Computed values

KMoO$_2$(PO$_4$) (Fddd) was studied in r2SCAN, where its dE_g/dP equals 48.7 meV/GPa, its theoretical band gap volume deformation potential equals -1.92 eV, its theoretical direct band gap deformation potential ∂E$_g$,dir/∂ln V equals -1.92 eV and its bulk modulus −V(∂P/∂V) equals 39.5 GPa.